Calculated properties

According to RPBE on rescaled r2SCAN geometries, interstitial Cl in WN (space group Pm-3m) (most stable site, Cl takes a site of N and pushes that atom out, Cl next to 4 W and 8 N, host N displaced off the lattice sites, Cl taken from HCl with release of H2) (remark: not checked against measurements; the lowest interstitial has a host atom off its site, which may take a high barrier to reach; in the undisturbed crystal it would dissolve less, bind to vacancies much more strongly and perhaps move faster) has a heat of solution without zero-point correction of 4.52 eV and a ΔE_sol (with r2SCAN ZPE correction) of 4.54 eV.

At the LC-ωPBE-D3(BJ)/SMD//B3LYP-D4 level, the wet-etch step in which aqueous OH⁻ and N(CH3)4⁺ together break the Si-N bond of the SiCN model Si(CH2SiH3)(OH)2-NHSiH3 (associative alternative to the most favorable pathway found, 1 M etchant as a preformed complex, 3 added explicit waters) (remark: this method missed its lab check; ωB97M-V's Si-N barriers are far below those from measured etch rates) shows a Gibbs free energy of activation ΔG‡ at 25 °C for the greatest climb from the reactants or any previously reached minimum of 70.1 kJ/mol.

At the RPBE ΔSCF on r2SCAN+rVV10 geometries level, an As atom (bonded to 2 H and C, and to Cu of the surface) of intact adsorbed AsH2(tBu) on bare Cu(111) (coverage 1.14 per nm²) (remark: not checked against measurements) shows a core-level As 3d5/2 binding-energy shift (relative to As bonded to 2 H and C in gaseous AsH2(tBu), after adding the adsorbate-free surface's work function) of -0.84 eV.

At the DFT-r2SCAN level, a Cd dopant on a Si site (Cd_Si) in tetragonal HfSiO4 (space group I41/amd) shows a shortest Cd–O separation, defect charge +2 of 2.03 Å, an off-center distance of the Cd dopant, charge state +2 of 1.66 Å, a shortest Cd–O separation, defect charge +1 of 2.00 Å, an off-center distance of the Cd dopant, charge state +1 of 1.36 Å, a shortest Cd–O separation, defect charge -1 of 1.93 Å and an off-center distance of the Cd dopant, charge state -1 of 0.51 Å.

According to DFT-r2SCAN, the Al-for-Si substitution in the near-interface region of SiO2 on polar-oriented 4H-SiC (SiC side of interface 2 between C-face 4H-SiC(000-1) and SiO2, depth 1.4 Å, site with bonds to 4 C) (remark: one site in one model; one charge is only metastable; includes a wider rearrangement of the stack; the same calculation in HSE06 missed its lab check) has a +1/0 trap level above the valence band edge of 4H-SiC of -1.30 eV.

At the DFT-HSE06 level, a Mg dopant on a Zn site next to a Li dopant on a Zn site (Mg_Zn–Li_Zn) in B4 ZnO (charge 0, spin 1/2, about Cs symmetry, nucleus: O with 1 Li at 1.89 Å, 1 Mg at 1.93 Å and 2 Zn at 1.94 Å, 3.36 Å from the atom with the most spin) shows a ¹⁷O isotropic hyperfine coupling constant of -2.07 MHz, an anisotropic ¹⁷O hyperfine coupling constant b (A∥ = a + 2b) of -3.30 MHz, an eQV_zz/h at the ¹⁷O nucleus of 2.92 MHz, an EFG asymmetry parameter η of 0.57, a Voronoi spin population of the atom of 0.018 electrons and a p-orbital spin population in the atom's PAW sphere of 0.016 electrons.

According to r2SCAN+rVV10, polar orthorhombic (Pca21) HfO2 with Be on 3.12% of the cation sites and compensating vacancies on 1.56% of the O sites ((001) thin film, in-plane biaxial strain -2%, one Hf31BeO63 quasirandom supercell, homogeneous ferroelectric switching along the Pbcm path in which O²⁻ penetrates the cation planes) (remark: not checked against measurements) has a polarization switching barrier of 148.5 meV per formula unit, an E_reversed − E_initial (dopants fixed in place) of 11.3 meV per formula unit and a half the switched polarization along c of 69.9 μC/cm2.

At the DFT-r2SCAN level, the 102 O atoms in amorphous In-Ga-Zn oxide (In:Ga:Zn = 3:2:1) (defect-free, quenched sample 5) (remark: not checked against measurements; a learned potential made the glass) shows an atom-to-atom spread (1σ) of the initial-state O 1s shift of 0.31 eV, a most negative O 1s core-level binding-energy shift from the average (initial-state approximation) of -0.64 eV and a maximum ΔE_B(O 1s) (initial-state, relative to the atoms' mean) of 0.63 eV.

According to HSE06 on r2SCAN geometries, a Zn atom (neighbours O at 1.93, 1.94 and 2.05 Å; H at 1.62 Å; nearest metal Ga at 3.11 Å; 1.62 Å from the defect) at an O vacancy holding one H (charge -1; as H on metal; the missing O was bonded to 2 Ga and 1 Zn; nearest metals Ga at 1.5 Å, Ga at 1.7 Å, Zn at 2.3 Å, Ga at 3.2 Å and Ga at 3.3 Å) in amorphous In-Ga-Zn-O (In:Ga:Zn = 1:3:2) (remark: such values missed their lab check; a learned potential made the glass; metals trap two of the electrons, and in HSE06 such forms are almost never as stable as charge +1) has a ⁶⁷Zn quadrupolar coupling constant C_Q of 23.9 MHz and an EFG asymmetry parameter η of 0.44.

At the DFT-r2SCAN level, substitutional F on the O site in amorphous In-Ga-O (In:Ga = 1:1) (first shell of the O site before the defect is introduced: Ga at 1.83 Å, In at 2.09 and 2.10 Å) (remark: a learned potential made the glass; not checked against measurements; one site in one model; includes a lasting rearrangement of the glass) shows a Fermi level, counted upwards from the conduction band minimum, at which the ion takes two electrons and parts into a neutral O vacancy and a distant ion (charge +1) of 1.08 eV.

At the DFT-r2SCAN level, substitutional niobium on an titanium site in a-TiSi (average over sites) (remark: a learned potential made the glass) shows a Bader charge of Nb of 0.67 e, a QTAIM atomic volume of Nb of 16.1 Å³, a magnetic moment on Nb of 0 Bohr magnetons and a minimum interatomic distance to Nb of 2.59 Å.

At the r2SCAN+rVV10 on rev-vdW-DF2 geometries level, an ordered monolayer of the phosphonic acid C6H6F9O3P (R-PO(OH)2 → RPO3H* + ½ H2, R = 1H,1H,2H,2H-perfluorohexyl) on adsorbate-free Ir(111) surface (coverage 3.14 molecules nm⁻², 2 per surface cell) (remark: not checked against measurements) shows a bare-surface work function Φ_0 of 5.65 eV.